Calculated properties

PBEsol run on α-cristobalite SiO2(101) with 4.9 single silanols per nm², band of the bend of CH bonded to two C (mixed with the motion of the slab's own bonds; the 7th highest in wavenumber of 7 such; one mode per cell) at the reacting site after the step O-H* + SiPh(OMe)3 → O-SiPh(OMe)2* + MeOH, 1.6 nm² cell (remark: such values missed their lab check in r2SCAN+rVV10; the product may have lower forms; less sure, as it couples to atoms that were held) finished: harmonic wavenumber = 691 cm-1
r²SCAN + Landauer transport run on Si impurity at the hcp Ru (10-13)[1-210] symmetric tilt GB, dopant on Ru site, 4.5 dopant atoms/nm² (remark: this method missed its lab check on pure metals' clean boundaries; may not be converged) finished: specific resistance added to the clean boundary's = 0.34 fΩ m², specific resistance = 0.658 fΩ m², mean electron reflection probability = 53.7 %, Landauer conductance per area = 0.8152 ×10¹⁵ S/m²
ωB97X-D3(BJ) run on the gas-phase ligand exchange IrF6 + SiH2I2 → IrF5I + SiH2FI finished: reaction entropy at 298 K and 1 bar = 35.5 J/(mol K), zero-point contribution to the reaction enthalpy = -2.1 kJ/mol
r²SCAN+rVV10 run on Pca2_1 Hf0.5Zr0.5O2 (001) slab in vacuum (3 cation layers), polar axis c, Hf and Zr in alternate planes, 1×2 cell, with 1 × (O²⁻ added on the positive face and O²⁻ taken off on the negative face) per 53 Å² cell, faces named by its polarization as cut (remark: not checked against measurements; the film left that phase as it relaxed, and what it became depends on the search) finished: mean cation Bader charge in cation layer 1 (counted from the polarization's positive face) = 2.59 e, mean cation Bader charge in cation layer 2 (counted from the polarization's positive face) = 2.65 e, mean cation Bader charge in cation layer 3 (counted from the polarization's positive face) = 2.59 e